DFT results

| Crystal | Symmetry | System | Theory | Remark | Average electron effective mass [m_e] | experimental value |
|---|---|---|---|---|---|---|
| ordered In$_{0.5}$Al$_{0.5}$P$_{0.5}$As$_{0.5}$ | Pmm2 | -1% (001) biaxial strain | RPBE | - | 0.09 | - |
| Al$_3$PAs$_2$ | P3m1 | biaxially strained by +2% in the (10-10) plane, cell otherwise fixed | DFT (r2SCAN) | doubtful | 0.33 | - |
| BN | F-43m | - | DFT (PBEsol) | - | 0.38 | - |
| alpha-quartz SiO$_2$ | - | - | DFT (PBEsol) | - | 0.50 | SiO2 (amorphous): electron mass = 0.5 m_e (film, tunnelling effective mass, thermally grown thin oxide, Fowler-Nordheim tunnelling) |
| Sc2AlN3 | I4/mmm | +4.5% uniaxial strain along [001], other dimensions held | DFT-LDA | doubtful: the gap is so narrow that the bands may be inverted | 0.18 | - |
| rock salt CaSe | Fm-3m | - | PBEsol+D3 | - | 0.35 | - |
| TiSiC$_2$ | P-4m2 | +2% (110) biaxial strain | rSCAN | - | 0.51 | - |
| B3 ZnO | - | -1% (001) biaxial strain | DFT (PBE) | - | 0.13 | unstrained ZnO (hexagonal, P63mc): electron mass = 0.27 m_e (300 K) |
| Ca$_4$S$_3$O | Pm-3m | - | DFT (PBE) | - | 0.43 | - |
| AlB2N3 | I-4m2 | +0.8% biaxial strain in the (001) plane | revPBE | - | 0.39 | - |
| RbO$_3$Cl | R3m | - | DFT (r2SCAN) | - | 1.16 | - |
| SrGaSiH | P3m1 | -2% (0001) biaxial strain | DFT (PBE) | - | 0.30 | - |
| ScInAlN3 | P3m1 | - | DFT (PBE) | - | 0.54 | - |
| BaS$_3$ | P-42$_1$m | - | DFT (PBEsol) | - | 0.54 | - |
| CaAlSiH | P3m1 | - | rev-vdW-DF2 | - | 0.35 | - |
| ordered K$_{1.75}$Na$_{0.25}$O | P-43m | - | DFT (PBEsol) | - | 0.39 | - |
| NaNCO | R3m | +2% (0001) biaxial strain | optB88-vdW | - | 0.65 | - |
| Al$_3$P$_2$Sb | I-4m2 | +0.8% (001) biaxial strain | DFT (PBEsol) | - | 0.33 | - |
| NaCl-type SrTe | - | +2.4% (110) biaxial strain | DFT-LDA | doubtful | 0.30 | - |
| LiCuGa$_2$Te$_4$ | I-4 | - | DFT-LDA | doubtful | 0.21 | - |
| GaB2N2P | P3m1 | - | DFT (PBEsol) | - | 0.40 | - |
| T2-MgAl$_2$C$_2$ | - | at 4 GPa | DFT (r2SCAN) | - | 0.35 | - |
| AlGa$_2$P$_2$As | I-4m2 | - | PBE+D3(BJ) | doubtful | 0.16 | - |
| ZrCoBi | F-43m | - | DFT (r2SCAN) | - | 1.56 | - |